Computed values

crystal; space group; system; theory; remark; misfit volume per As solute atom with respect to the pure host [Å3]
Ge; Fd-3m; ordered substitutional alloy with As occupying 1/16 of the Ge sites, neutral Ge15As cell of symmetry F-43m; r²SCAN; good to about 1 Å³; 5.6